Simulation summary

Q: What does r²SCAN+rVV10 give for HF-covered Ge(110):H (one H atop each top-layer Ge atom, 4.4 adsorbed HF per nm²) (A = 1.36 nm² per surface cell) (remark: a rebuilt layer, which a real surface needn't reach; from a provisional projection)?
A: The mean F-Ge ICOHP (added F bonded to 1 Ge) is -7.30 eV and the mean F-Ge bond order ICOBI (added F bonded to 1 Ge) is 0.67.